PBEsol at r2SCAN's lattice gives the point defect N_O in monoclinic IGZO (InGaZnO4) (space group P2/m) (Ga and Zn ordered in rows, charge +4, C1 symmetry, local vibrational mode: the highest of 3 found about its light atoms) (remark: its lab check passed, but had no case like this; further local modes may be missing) a harmonic wavenumber of 1093 cm-1. PBEsol + a Boltzmann size-effect model gives CaAg (space group Cmcm) (averaged over orientations, single crystal with fully diffuse surfaces) (remark: not checked against measurements; its bulk resistivity comes from a calculation that missed its lab check) a thin-film resistivity at 295 K (5 nm thick) of 25.9 μΩ cm, a thin-film resistivity at 295 K (10 nm thick) of 18.9 μΩ cm, a thin-film resistivity at 295 K (20 nm thick) of 15.0 μΩ cm and a thin-film resistivity at 295 K (50 nm thick) of 12.6 μΩ cm. PBEsol on r2SCAN+rVV10 geometries predicts that a vacuum-separated Hf0.5Zr0.5O2 (100) slab containing 4 cation planes and constructed from the non-centrosymmetric orthorhombic structure (space group Pca2_1) (spontaneous polarization along c, Hf/Zr/Hf/Zr plane sequence, top and bottom surfaces each with 2 H2O added per 26 Å²) (remark: the same calculation in r2SCAN+rVV10 missed its lab check) has a surface energy (mean of both faces, relative to the crystal and free H2O at 0 K) of -0.13 J/m2 and an energy change from the bare film (per H2O taken up, negative if favorable) of -1.303 eV. BEEF-vdW on rescaled rev-vdW-DF2 geometries gives substitutional B on one Sc site 2.6 Å below the Sc-terminated ScSi(010) surface (axes c < a < b, B relaxes off the site) (remark: the same calculation in rev-vdW-DF2 missed its lab check on pure metals; metastable, as a structure with a displaced host atom lies over 1 eV lower; reference state: run without spin, though it may be magnetic) a segregation energy (from the like site 4.8 Å deep, negative if this site is favored) of 0.18 eV. B2GP-PLYP-D3(BJ)//ωB97X-D3(BJ) predicts that e + AlF(OH)2 → F + Al(OH)2+ + 2e (dissociative ionization, gas phase) (remark: not checked against measurements; a structure keeps a stray imaginary mode) has a thermochemical threshold energy at 0 K of 13.94 eV. r2SCAN gives a Ga atom (bonded to 5 O at 1.87 to 2.08 Å) in amorphous indium gallium zinc oxide with an atomic ratio of In:Ga:Zn = 3:2:1 (quenched, defect-free, sample ID 1) (remark: such values missed their lab check; a learned potential made the glass; the sign means little, as η is near 1) a quadrupole coupling C_Q of ⁷¹Ga of -3.2 MHz and a field-gradient asymmetry η of 0.98. ωB97M-V//ωB97X-D3(BJ) gives the dipolar dissociation (DD) channel e⁻ + In(SH)2 → [SH]⁻ + [In(SH)]⁺ + e⁻ (gas phase) (remark: not checked against measurements) a thermochemical threshold energy at 0 K of 7.66 eV. PBEsol ΔSCF on r2SCAN+rVV10 geometries predicts that a surface N atom (bonded to H and 2 Si, and to Ru of the adsorbate; donating an H bond to N; 2.0 Å below the adsorbate-free surface's top heavy atom) beside intact adsorbed RuO4 on amorphous Si3N4 with NH2 and NH surface densities of 4.3 and 4.3 nm⁻², respectively (θ = 0.86 nm⁻²) (remark: its lab check passed, but had no case like this; one small patch, and a learned potential made the glass; the surface is metastable, as it has a lower form; a bond of the surface opens) has a core-level N 1s binding energy (from the vacuum level of the adsorbate-free surface, calibrated to one measured line) of 402.00 eV and a core-level N 1s binding-energy shift (relative to the substrate's own line) of 0.84 eV. HSE06-D3//r2SCAN+rVV10 gives HF/Ge(111)-(2×2) adatom/rest-atom reconstruction (bare) (molecularly adsorbed at 0.60 per nm²) (remark: the same calculation in r2SCAN+rVV10 missed its lab check) an adsorption energy (negative if bound) of -0.31 eV. r2SCAN+rVV10 gives AlMe3 adsorbed on amorphous Si2N2O with 1.7 NH2, 3.4 OH and 3.4 NH per nm² (coverage 0.85 per nm², intact) (remark: one small patch, and a learned potential made the glass; the surface is metastable, as it has a lower form) a shortest bond from adsorbate Al to surface O of 1.96 Å and a largest change in Al-C bond length on adsorption of 0.032 Å. r2SCAN gives diffusion of interstitial oxygen in hexagonal ruthenium (Ru) (space group P63/mmc) (top of the minimum-energy path for diffusion along [001], 3 Ru in the first coordination shell of O) a shortest O-Ru distance of 1.84 Å, a distance of O from the nearest ideal Ru site of 1.56 Å and a length of O's hop of 1.65 Å. r2SCAN+rVV10 gives a surface O atom (bonded to H and Si, and to Hf of the adsorbate; level with the adsorbate-free surface's top heavy atom) beside the adsorbed product of the step O-Hf(NEtMe)3* + tBuOH → O-Hf(NEtMe)2(OtBu)* + HNEtMe (earlier: Hf(NEtMe)4 binds at O-H and loses NEtMe as HNEtMe) on (101) surface of α-cristobalite SiO2 with a single-silanol density of 4.9 nm⁻² (θ = 0.61 nm⁻²) (remark: the product may have lower forms) a bond length O-H of 0.97 Å, a bond length O-Si of 1.65 Å and a bond length O-Hf (to the adsorbate) of 2.53 Å.